Calculated properties

Cu3P (space group I-43d), (100) surface; RPBE; ΔE_ads of undissociated O₂ at the RPBE level: -0.89 eV
CoPdPt₂(0001) slab (space group R3̄m); RPBE; ΔE_ads of undissociated O₂ at the RPBE level: -0.18 eV